Calculated properties

Crystal  Space group  Theory  Calculated density [g/cm³]  Formation energy with respect to competing phases [meV per atom]  Cohesive energy [eV atom⁻¹]  Electronic density of states at the Fermi level N(EF) [per eV per atom]
K2Ag3In  Pmma, orthorhombic  r²SCAN  5.05  2  2.20  0.17
Ni3InGa3  P-3m1, trigonal  r²SCAN  8.17  87  3.84  0.31